According to r2SCAN, a carbon interstitial in AuAl2 [Fm-3m] (most stable position, C coordination: 4 Al + 1 Au) has a C vibrational energy ħω (lowest of three modes, frozen host lattice) of 64 meV, a second-lowest of the three local vibrational mode energies of C (host atoms fixed) of 67 meV and an energy of the highest of the three local vibrational modes of C in a frozen host lattice of 67 meV.